{"formula": "4H-silicon carbide", "case": "complex of a vacant silicon site and silicon-site arsenic (Va_{Si}–As_{Si}), Si h site and Si k site, spin polarization 2 μB at q=+1, 3 μB at q=0, metastable atomic arrangement at q=+1", "xc": "HISS", "remark": "the same atoms are lower as another defect; may be a broken-symmetry spin state; the spin is unsure; such values missed their lab check", "photoluminescence linewidth at 0 K for recombination of a conduction-band electron with the defect in charge state +1 [eV]": 0.32, "0 K emission peak width (FWHM) for capture of a VBM hole by the 0 charge state [eV]": 0.37}